First-principles data

PtSSe (space group P3m1), at 6 GPa
functional: r2SCAN+D3(BJ)
change in volume: -11.61 %

COTe (space group R3m), at 0.5 GPa
functional: HSE06+D3
change in volume: -9.370 %

Ti5WCo4 intermetallic (space group P4/mmm), at 5 GPa
functional: r²SCAN
change in volume: -2.448 %

Hg2SnS2Te (space group I4/mmm), at 1.5 GPa
functional: r²SCAN
change in volume: -2.708 %

sodium copper tin chloride (Na2CuSnCl6) (space group R3), at 0.5 GPa
functional: r²SCAN
change in volume: -1.401 %

ruthenium cobalt nickel silicide (RuCoNi2Si8) (space group R-3m), at 6 GPa
functional: r²SCAN
change in volume: -3.005 %

C10H12N2 (space group Cc), at 2 GPa
functional: r2SCAN+D3(BJ)
change in volume: -8.469 %

scandium bismuth ruthenium oxide (ScBi3Ru2O9) (space group C2/m), at 20 GPa
functional: r²SCAN
change in volume: -10.31 %

Au6Al intermetallic (space group R-3), at 20 GPa
functional: r²SCAN
change in volume: -10.48 %

GeSn8C (space group R3m), at 0.5 GPa
functional: r²SCAN
change in volume: -1.005 %

magnesium gold fluoride (MgAu2F12) (space group P-4m2), at 1 GPa
functional: r2SCAN+D3(BJ)
change in volume: -3.517 %

CdHgSe2 (space group P4/mmm), at 1.5 GPa
functional: r²SCAN
change in volume: -2.155 %

iron silicide (Fe6Si) (space group R-3m), at 7.5 GPa
functional: GGA-PBEsol
change in volume: -3.023 %

Fe2Pd9Bi intermetallic (space group I4/mmm), at 10 GPa
functional: GGA-PBEsol
remark: not the ground state
change in volume: -4.734 %

Cr4Mo2NbZrC4 (space group I4mm), at 5 GPa
functional: r²SCAN
change in volume: -1.775 %

ZrHf4Se8Te2 (space group P3m1), at 8 GPa
functional: r2SCAN+rVV10
change in volume: -14.30 %